{"formula": "electron-impact fragmentation of Zr(NH2)4 gas into the positive ion Zr(NH2)3⁺ and the negative ion NH2⁻", "xc": "PBE0-D3(BJ)//ωB97X-D3(BJ)", "remark": "not checked against measurements", "thermodynamic energy threshold E_thr at 0 K [eV]": 9.28}
{"formula": "2×1-reconstructed Si(001), otherwise Br-terminated", "case": "reaction SiH3CH3(g) → SiH2CH3* + H* (dissociative adsorption) at the two atoms of one dimer (bare Si and bare Si), 2.36 nm² cell", "xc": "r²SCAN+rVV10", "ΔE_ZPE of the intrinsic activation barrier (adsorbed state → TS) [eV]": -0.04, "zero-point correction to ETS, with the separated reactants as the zero of energy [eV]": 0.01, "ZPE contribution to the adsorption energy of the precursor state before reaction [eV]": 0.04, "zero-point vibrational contribution to the energy of reaction, with the separated reactants as the zero of energy and the product as the final state [eV]": 0.06}
{"formula": "bare MgO(100) slab", "case": "etch step CH3F(g) → CH3 (on 1 O) + F (on 1 Mg) (CH3F breaking its C-F bond), 1.41 nm² cell", "xc": "r²SCAN+rVV10", "remark": "charges from the smooth valence density", "total Bader charge of the gas-derived atoms at the transition state [e]": -0.32, "Σq_Bader (gas-derived atoms, products adsorbed) [e]": -0.41}
{"formula": "β-Si3N4", "sg": "No. 176", "case": "Ti_{Si} defect, charge -1, spin 1/2, about Cs symmetry, nucleus: Si with 4 N at 1.67 to 1.74 Å, 2.99 Å from the atom with the most spin, mean of 2 alike", "xc": "PBEsol on HSE06 geometries", "Voronoi atomic spin population ρ [electrons]": 0.011}
{"formula": "yttrium aluminum garnet (Y3Al5O12)", "case": "Na_{Al} defect, on the 16a site with 6 O neighbours at a mean 1.92 Å", "xc": "r2SCAN meta-GGA", "Q_Bader(Na), q = 0 [e]": 0.85, "Q_Bader(Na), q = -2 [e]": 0.85}
{"formula": "the reaction CH2NH* → CH2* + NH* on Si-terminated hexagonal MoSi2(10-11)", "xc": "harmonic transition-state theory on RPBE//rev-vdW-DF2", "log₁₀ of the forward rate constant kf (s⁻¹) at 200 °C": -0.7, "log₁₀ of the forward rate constant kf (s⁻¹) at 300 °C": 1.8, "log₁₀ of the forward rate constant kf (s⁻¹) at 400 °C": 3.6, "log₁₀(k_−1/s⁻¹), reverse step, per site with θ = 1 for each reacting adsorbate, T = 300 °C": -4.3, "reactive sticking coefficient at 300 °C (log10)": -5.4}
{"formula": "atomic B on the Ni/Si-terminated NiSi(111) surface", "case": "axes b < a < c, 1.3 B atoms/nm², most stable site", "xc": "rev-vdW-DF2", "perpendicular height of boron measured from the outermost atoms of the clean surface [Å]": -0.14, "nearest-neighbor B–Si distance [Å]": 2.04, "nearest-neighbor B–Ni distance [Å]": 2.09, "q_Bader(B) [e]": -0.90}
{"formula": "vacant O site in a stack of non-crystalline HfO2 between Ru(0001) contacts", "case": "5.5 Å from the electrode's outer plane at interface 1, in the amorphous HfO2, at a site bonded to 3 Hf, 10.5×10¹³ per cm²", "xc": "r2SCAN meta-GGA", "remark": "one site in one model; the defect moves or rebonds away from this site; includes another atom's leaving its site; includes a wider rearrangement of the stack; a lone defect's would differ; not checked against measurements", "defect formation energy at the electrode Fermi level, referenced to O2 molecules [eV]": 3.92, "scavenging energy for moving this site's O to an interstitial site inside the electrode (negative = favourable) [eV]": 4.84, "ΔE for O transfer from this site to the nearest interface (negative = exothermic) [eV]": 0.27}
{"formula": "fluorinated monoclinic HfO2(-111), with 18.3 F per nm²", "case": "one impact of a neutral 35 eV Ar atom, incident along the normal, aimed at a point 0.1 Å from the middle of the widest gap between the top atoms, on a line that passes 1.73 Å from F 1.0 Å above the top and 1.85 Å from F 0.3 Å above the top, slab at 0 K, depths below the host's highest atom, negative above it", "xc": "r²SCAN molecular dynamics", "remark": "one trajectory, not a mean", "slab kinetic energy at 32.2 fs [eV]": 12.57, "slab kinetic energy at 40.4 fs [eV]": 12.95, "slab kinetic energy at 49.1 fs [eV]": 15.18, "slab kinetic energy at 58 fs [eV]": 11.74, "slab kinetic energy at 67 fs [eV]": 9.98, "slab kinetic energy at 75.9 fs [eV]": 10.19}
{"formula": "wurtzite ZnO", "sg": "P63mc", "case": "Al on Zn's site, charge +1", "xc": "PBEsol (partly with r²SCAN force constants) + T-matrix", "remark": "not checked against measurements; the defect's scattering is probably a little low; a weak resonance can come from the cell's size", "phonon frequency at the scattering resonance [THz]": 5.1}
{"formula": "the aqueous cleavage of the Si-O bond of Si(OSiH3)2F-OSiH3 (a cluster model of SiO2) by H3PO4 with H3O⁺", "case": "3 further explicit waters, etchant at 1 mol/L, its parts already together, associative path", "xc": "ωB97M-V/C-PCM//B3LYP-D4", "remark": "this method missed its lab check; in ωB97M-V/SMD it lies below a neighboring minimum, so is no barrier from that side", "G_rel of the 2nd TS (H transfer, 25 °C, reference: reactants at infinite separation) [kJ mol⁻¹]": 57.5}
{"formula": "gas-phase dissociative ionization e⁻ + SiMe2(nBu) → SiMe(nBu) + CH3⁺ + 2 e⁻", "xc": "CCSD(T)//ωB97X-D3(BJ)", "remark": "not checked against measurements", "thermodynamic energy threshold E_thr at 0 K [eV]": 12.49}
{"formula": "rutile SnO2", "sg": "No. 136", "case": "(N_{O} + H_{i}) complex, charge +1, spin 1/2, about Cs symmetry, nucleus: O with 3 Sn at 2.05 to 2.09 Å, 2.9 Å from the atom with the most spin, mean of 2 alike", "xc": "r²SCAN on HSE06 geometries", "remark": "a lower, rearranged state exists", "¹⁷O quadrupole coupling constant [MHz]": 6.28, "Voronoi atomic spin population ρ [electrons]": 0.016}
{"formula": "CsCl-type NiAl(110) with one adsorbed Ta atom per cell", "case": "93 Å² surface cell", "xc": "PBEsol + Boltzmann transport", "remark": "the same calculation in r2SCAN missed its lab check on pure metals", "fraction of drift momentum lost in surface scattering, 1 - p (0 if specular)": 0.644, "current-direction-averaged slope of film resistivity versus inverse thickness per surface, thick-film limit [μΩ cm nm]": 8.86, "thickness-normalised excess resistivity Δρ·d for one surface of a thick film, current in the [001] direction [μΩ cm nm]": 6.40, "thickness-normalised excess resistivity Δρ·d for one surface of a thick film, current in the [1-10] direction [μΩ cm nm]": 11.33, "diffuse surface scattering cross section per defect [Å²]": 41.9, "defect-induced increase in the resistivity-thickness product, scaled to a defect density of 1 nm⁻² [μΩ cm nm]": 5.77}
{"formula": "gas-phase dissociative electron attachment e⁻ + HMe-amd → CH3NHCNCH3 + CH3⁻", "case": "parent molecule: N,N'-dimethylacetamidine", "xc": "CCSD(T)//ωB97X-D3(BJ)", "remark": "not checked against measurements", "thermodynamic energy threshold E_thr at 0 K [eV]": 3.75}
{"formula": "sublimation Al2(OtBu)2(Me)2Cl2(s) → Al2(OtBu)2(Me)2Cl2(g)", "case": "molecular crystal, space group P21/c, 2 formula units per primitive cell, hypothetical packing copied from the Ga analogue", "xc": "r²SCAN+rVV10//rev-vdW-DF2", "remark": "the same calculation in rev-vdW-DF2 missed its lab check on differences between like compounds", "magnitude of the static lattice energy (vibrations neglected) [kJ mol⁻¹]": 101.1, "molar enthalpy of sublimation at T = 298 K, taken as the electronic sublimation energy minus 2RT [kJ mol⁻¹]": 96.1}
{"formula": "lutetium-doped wurtzite AlN (8.33% of cation sites)", "case": "(0001) film at -1% biaxial strain, one quasi-random Al44Lu4N48 cell, lowest unconstrained path found for polarization reversal in 48 formula units", "xc": "HSE06 on r²SCAN+rVV10 geometries", "remark": "not checked against measurements", "barrier height for polarization switching [meV per formula unit]": 76.0}
{"formula": "Si0.5Ge0.5(100) (2×1) reconstruction with one F on each atom of the dimers", "case": "etch step (*Si)SiF3 + F2(g) → *SiF + SiF4(g) (F2 breaking the last Si-Si back bond; once the site has reacted with 2 F2), at a site where one Si atom starts bonded to F at 1.56, F at 1.59, F at 1.60, Si at 2.34 Å, 1.22 nm² cell", "xc": "ωB97M-V//r²SCAN+rVV10", "remark": "not checked against measurements; one random arrangement of the alloy", "adsorption energy E_ads prior to reaction, with negative values for exothermic adsorption [eV]": -0.13, "E_rxn, isolated reactants to isolated products [eV]": -7.66}
{"formula": "NH2 adsorbed on N-terminated ε-TaN(10-11)", "xc": "r²SCAN+rVV10//rev-vdW-DF2", "remark": "the same calculation in rev-vdW-DF2 missed its lab check", "formation energy referenced to gas-phase NH3 and H2 [eV]": -2.09}
{"formula": "AlMe2(OiPr) adsorbed on bare Ru(0001)", "case": "coverage 0.99 per nm², reacted: split into AlC4H10O (on Ru) and CH3 (on Ru), 1 Al-C bond opened", "xc": "vdW-DF2", "remark": "the same calculation in r2SCAN+rVV10 missed its lab check; counts from the monomer, though the vapour can be largely dimers; other products may be lower", "ΔE_ads, reactive, from the gas phase (exothermic < 0) [eV]": -1.44}
{"formula": "gaseous SnCl2(OtBu)", "case": "name: (tert-butoxo)dichlorotin", "xc": "binary-encounter-Bethe (BEB) theory on Hartree-Fock orbitals with an ωB97M-V threshold", "remark": "not checked against measurements", "total electron ionization cross section at 10 eV [Å²]": 0.104, "total electron ionization cross section at 12 eV [Å²]": 0.321, "total electron ionization cross section at 15 eV [Å²]": 2.01, "total electron ionization cross section at 20 eV [Å²]": 6.74, "total electron ionization cross section at 30 eV [Å²]": 13.6, "total electron ionization cross section at 50 eV [Å²]": 19.5}
{"formula": "an isolated pair of neutral V and Au atoms", "case": "lowest electronic state found, head-on collision, by centre-of-mass energy", "xc": "scalar-relativistic ωB97M-V", "remark": "not checked against measurements", "distance of closest approach at 1 eV [Å]": 1.900, "distance of closest approach at 3 eV [Å]": 1.796, "distance of closest approach at 10 eV [Å]": 1.598, "distance of closest approach at 30 eV [Å]": 1.362, "distance of closest approach at 100 eV [Å]": 1.095, "distance of closest approach at 300 eV [Å]": 0.866}
{"formula": "anatase TiO2 co-doped with 1 Sr substituting for Ti and 2 interstitial H per 8 formula units", "case": "lowest arrangement found, stress-free, space group P2, the ideal anatase cell's axes a ≤ b", "xc": "r²SCAN+rVV10", "remark": "not checked against measurements; includes local shifts around the defects", "average Ti polar off-centering along a [Å]": 0.029, "mean Ti polar displacement ⟨ub⟩ [Å]": 0.029, "average polar displacement of Ti along c [Å]": 0.000, "ionic polarisation using formal charges [μC/cm²]": 3.4}
{"formula": "one N atom replacing one O atom in a-InGaZnO4 cooled at a rate of 270 K ps⁻¹", "case": "at an O site originally bonded to Ga at 1.89 Å, Zn at 2.04 Å, Zn at 2.04 Å, Zn at 2.10 Å, Fermi level at the conduction band minimum, against ½N2 and ½O2", "xc": "DD-PBE0", "remark": "a learned potential made the glass; not checked against measurements, and a related check on crystals missed; a single hole may be bound too weakly; one site in one model; may include the glass's own relaxation", "formation energy in charge state 0 [eV]": 4.98}